Simulation summary

We ran PBE0-D3(BJ)//ωB97X-D3(BJ) on the vapor-phase ligand metathesis of MoF5 with SiCl4 giving MoClF4 and SiCl3F (remark: not checked against measurements) and found that its enthalpy of reaction at 298 K is -52.4 kJ mol⁻¹.